Simulation summary

According to HSE06, a substitutional osmium dopant in c-silicon (ground-state structure at each charge state q) has a triply degenerate eigenvalue of the elastic dipole tensor (q = 0, > 0 for dilatation of the crystal) of -1.1 eV.